crystal; system; method; remark; result
the reaction CH3CH(CH3)OH* → CH3C(CH3)OH* + H* on Rh(111) precovered with 2.5 Me-amd per nm²; 1.57 nm² cell, Me-amd: N,N'-dimethylacetamidinate; optB88-vdW//rev-vdW-DF2; the same calculation in rev-vdW-DF2 missed its lab check on clean surfaces' barriers; forward barrier Ea,fwd, referenced to the adsorbed reactant 1.19 eV
H abstraction from adsorbed Hhfac, leaving hfac* and H*, on the (100) surface of Ir; Hhfac: hexafluoroacetylacetone (enol), hfac: hexafluoroacetylacetonate; optB88-vdW//rev-vdW-DF2; the same calculation in rev-vdW-DF2 missed its lab check; "forward barrier Ea,fwd, referenced to the adsorbed reactant 0.87 eV; saddle-point energy with respect to the gaseous reactant -1.55 eV"
*MoOCl4 → *MoCl4 + *O on Mo(110) predosed with zinc to 14.3 atoms nm⁻²; surface cell area 1.12 nm²; optB88-vdW//rev-vdW-DF2; "the same calculation in rev-vdW-DF2 missed its lab check on clean surfaces' barriers; only an estimate, as no saddle converged"; "forward barrier Ea,fwd, referenced to the adsorbed reactant 1.58 eV; saddle-point energy with respect to the gaseous reactant -1.04 eV"
reaction Ru(chd)(CO)* → Ru(chd)* + CO* on Al/Ru-terminated RuAl(110); chd: 1,3-cyclohexadiene; optB88-vdW//rev-vdW-DF2; the same calculation in rev-vdW-DF2 missed its lab check; forward barrier Ea,fwd, referenced to the adsorbed reactant 0.31 eV
the reaction Ru(CH3C(CH2)CHC(CH2)CH2)(dmpd)* → Ru(dmpd)* + CH3C(CH2)CHC(CH2)CH2* on Ru(10-15); dmpd: 2,4-dimethylpentadienyl; r2SCAN+rVV10//rev-vdW-DF2; "the same calculation in rev-vdW-DF2 missed its lab check; only an estimate, as no saddle converged"; forward barrier Ea,fwd, referenced to the adsorbed reactant 0.71 eV